DFT results

InGaAs (In content 62.2%) [F-43m], disordered solid solution by r2SCAN+rVV10 => enthalpy of formation -0.37 eV atom⁻¹